Simulation summary

Crystal & Space group & Case & Method & Remark & Result \\
\hline
reaction Al(CH3CH(CH2)CH3)2(CH2CHCH2)* → Al(CH3CH(CH2)CH3)(CH2CHCH2)* + CH3CH(CH2)CH3* on Al-terminated NiAl(100) & - & - & optB88-vdW//rev-vdW-DF2 & this method puts whole depositions too far uphill & reaction energy with each species adsorbed separately -0.55 eV \\
non-crystalline MgSiO3 & - & one Kr atom, at one cell's bottleneck, in a ring of 3 Mg, 6 Si and 9 O atoms, centred 1.11 Å from the nearest atom of the undisturbed glass, closest contact Kr to O 2.61 Å, at the transition state & r²SCAN+rVV10 & a learned potential made the glass; bonds of the glass change; a lower path may be missing & harmonic vibrational frequency of the guest's highest mode with the glass atoms frozen 180 cm^-1; ω_harm of the guest (2nd highest mode, fixed host) 140 cm^-1 \\
Si3N4 on polar-face Al0.25Ga0.75N & - & Ga dangling bond (backed by three N) (charge +1; 1.1 Å into the Al0.25Ga0.75N from the interface at the metal face (0001) of Al0.25Ga0.75N; nearest its centre are Ga at 0.0 Å, N at 1.9 Å and N at 1.9 Å) in a stack & PBEsol on HSE06 geometries & atoms' shifts narrowly missed their lab check; one small model of the interface & initial-state Al 2p XPS shift produced by the defect at a single atomic site 2.9 Å from its center 0.58 eV; initial-state Ga 2p XPS shift produced by the defect at a single atomic site 2.9 Å from its center 0.54 eV; initial-state Ga 2p XPS shift produced by the defect at a single atomic site 3.1 Å from its center 0.43 eV; defect-induced Ga 2p core-level binding energy shift (initial-state approximation, single atom at 3.2 Å from the defect centre, lower-valued of 2 groups there) 0.38 eV; defect-induced initial-state Ga 2p binding-energy shift for one atom 3.2 Å from the defect center (higher-valued of 2 site types at that distance) 0.45 eV; initial-state Al 2p XPS shift produced by the defect at a single atomic site 3.2 Å from its center 0.37 eV \\
one Ru-for-Si substitution 5.3 Å deep in ZrSi2(021) with Si termination & - & cell axes ordered c < a < b, Ru displaced from the lattice site after relaxation & rev-vdW-DF2 & - & shortest Ru–Zr distance 2.87 Å \\
amorphous Ga-Zn oxide (Ga:Zn = 1:5) & - & Zn atom (bonded to 4 O; 3.95 Å from the defect) at an O vacancy (charge +2; the missing O was bonded to 1 Ga and 2 Zn; nearest metals Zn at 2.2 Å, Zn at 2.3 Å, Ga at 2.7 Å, Ga at 3.1 Å and Zn at 3.3 Å) & r2SCAN & not checked against measurements; a learned potential made the glass; includes a lasting rearrangement of the glass; without the cell's charged background, about 0.2 eV higher per unit of positive charge; with the core hole its sign may differ & initial-state Zn 1s core-level binding energy shift relative to the Zn average in the defect-free film -0.28 eV; Zn 1s BE shift (initial state only, same atom, defective minus pristine) 0.05 eV \\
HfO2/SiO2 bilayer on (001)-oriented Si0.75Ge0.25 epitaxially strained to the Si lattice & - & Si atom (bonded to 1 O at 1.61 Å, 1 Cl at 2.06 Å and 2 Ge at 2.36 Å; bonded to the added Cl; 0.4 Å into the Si0.75Ge0.25 from the Si0.75Ge0.25/SiO2 interface at the channel's lower face) at a Si dangling bond (backed by two Ge and one O) with added Cl (charge 0; 0.5 Å into the amorphous SiO2 from the Si0.75Ge0.25/SiO2 interface at the channel's lower face) in a stack & HSE06 & one small model of the interface; the alloy is an ordered stand-in & silicon partial atomic charge (IAO scheme, ground state) 0.89 e \\
reaction Co(acac)3* + H* → Co(acac)2* + Hacac* on Co/Si-terminated CoSi2(110) & - & Hacac: acetylacetone (enol), acac: acetylacetonate & RPBE//rev-vdW-DF2 & only an estimate, as no saddle converged & activation energy relative to the separately adsorbed reactants 0.78 eV \\
O4SiZr & I41/amd & (Al_Si + H_i) complex, most favourable atomic arrangement for each defect charge & HSE06 & the supercell may bias an open shell's anisotropy; not checked against measurements & min eig(P_ij), elastic dipole tensor, q = +1, E_F − E_VBM = 0 (positive for expansion) 6.3 eV; middle eigenvalue of the elastic dipole tensor, charge state +1, E_F at the valence band maximum (positive for lattice expansion) 7.6 eV; maximum eigenvalue of the elastic dipole tensor P_ij for q = +1 and E_F = E_VBM (positive = expansive) 14.1 eV \\
self-trapped holes (a peroxide at charge +2) in amorphous In-Ga-Zn oxide (In:Ga:Zn = 1:1:2) & - & on atoms within a few Å of an O site at the top of the valence band, originally bonded to Zn at 1.95 Å, Zn at 2.02 Å, In at 2.12 Å, In at 2.35 Å, Fermi level at the conduction band minimum, against the perfect film & HSE06 & a learned potential made the glass; not checked against measurements, and a related check on crystals missed; one site in one model & E_f (q = +2) 3.33 eV \\
gaseous Ru(EtCp)(dmpd) & - & name: (2,4-dimethylpentadienyl)(ethylcyclopentadienyl)ruthenium (DER) & G0W0@ωB97X-D3(BJ)//ωB97X-D3(BJ) & not checked against measurements & binding energy of occupied level 31, counted from the highest, with levels of like energy grouped 26.8 eV \\
cubic SrTiO3 & Pm-3m & interstitial Ar & HSE06 & the carriers may be the host's own; a lower state may be missing; this method missed its lab check & maximum stable charge state, q_max 2 e \\
one additional Br atom incorporated in an amorphous Ru50Ta50 matrix & - & in one cell, at the most stable site, with nearby atoms Ru 2.56, Ta 2.60, Ta 2.66, Ta 2.69, Ru 2.80, Ru 2.84, Ta 2.84, Ta 3.06 Å away, without zero-point energy & RPBE on rescaled r²SCAN geometries & not checked against measurements; a most stable site has a host atom moved to another place, and a lower one may have been missed; a learned potential made the glass & solution energy E_sol at the lowest-energy site (per atom, referenced to Br2 gas) 2.17 eV \\
WBr5 on the Si-terminated tetragonal WSi2(112) surface at an initial Cl coverage of 6.4 atoms/nm² & - & supercell area of 1.24 nm² & RPBE//rev-vdW-DF2 & the same calculation in rev-vdW-DF2 missed its lab check on clean surfaces; the surface itself rearranges; the layer rearranges into a higher form than its reference, and a lower one may exist; the layer has a lower arrangement that the search missed; may include a further rebuilding of the surface & adsorption energy (negative values indicate binding) 0.96 eV \\
a-Ga-Zn-O (cation ratio Ga:Zn = 1:1) & - & O atom (bonded to 1 Ga and 2 Zn at 1.79 to 1.99 Å), defect-free quenched configuration #3 & LAK on r²SCAN geometries & such values missed their lab check; a learned potential made the glass & electric quadrupole coupling constant C_Q of the O-17 nucleus 3.37 MHz \\
hydroxylated α-cristobalite SiO2(101) (single silanols, 4.9 OH/nm²) & - & reaction O-In(NMe2)2* + NH3 → O-In(NH2)(NMe2)* + HNMe2 (co-reactant's ligand exchange; following O-H* + In(NMe2)3 → O-In(NMe2)2* + HNMe2; the grafted In is bonded to one O and one OH of the surface), cell area 1.63 nm² & HSE06-D3(BJ)//r²SCAN+rVV10 & not checked against measurements; the starting surface has a lower form & reactant adsorption energy (negative if bound) -0.82 eV; overall reaction energy ΔE (isolated reactants → isolated products) 0.60 eV; energy of reaction ΔE_r at the most favourable site studied (reactants and products both separated) -0.04 eV; E(adsorbed products before desorption) − E(separated reactants) -0.62 eV; ΔE_des (gaseous product) 1.22 eV \\
TiF4/Al-terminated Al3Ti(110) with an F precoverage of 15.0 nm⁻² & - & supercell area of 1.4 nm² & optB88-vdW//rev-vdW-DF2 & the same calculation in rev-vdW-DF2 missed its lab check on clean surfaces; the surface itself rearranges; an adsorbed state may be short-lived; the layer has a lower arrangement that the search missed; may include a further rebuilding of the surface & adsorption energy (negative values indicate binding) -0.47 eV \\